Calculated properties

At the PBEsol level, Mn$_{3}$Co$_{4}$Ge$_{2}$ in P$\bar{3}$m1 shows a C$_{13}$ of 102.5 GPa, a C$_{33}$ of 384.5 GPa, a C$_{44}$ of 77.31 GPa, a maximum spin magnetic moment on a single atom of 2.962 μB, a Poisson's ratio (Voigt–Reuss–Hill average) of 0.308 and a longitudinal wave speed c$_{L}$ in a polycrystal of 6.063 km s⁻¹.